Ni48Si12CAs4 in R-3m, rhombohedral, NM calculation; DFT (r2SCAN); density: 8.37 g/cc; cohesive energy: 4.91 eV/atom; DOS at EF: 0.478 per eV per atom
NaMg7Zn15GaN16 in P3m1, trigonal; r2SCANh; density: 5.57 g/cc